Computed values

- wet-etch step in which aqueous HF2⁻ breaks the Ge-O bond of the GeO2 cluster model Ge(OGeH3)2(OH)-OGeH3, associative pathway, 3 additional explicit waters, etchant concentration 1 mol/L: ωB97M-V/SMD//B3LYP-D4 (remark: this method missed its lab check; no saddle was found, so a constrained structure stands in for it) electronic energy of the third transition state relative to the separated reactants (Ge-O breaks) -44.1 kJ/mol